We ran r2SCAN meta-GGA on 3R-CuAlO₂ and found that its mode-averaged longitudinal polar-optical phonon energy is 84 meV, its electronic dielectric constant used for the polaron calculation is 5.25 and its zero-frequency permittivity ε(0) used in polaron modelling is 9.1.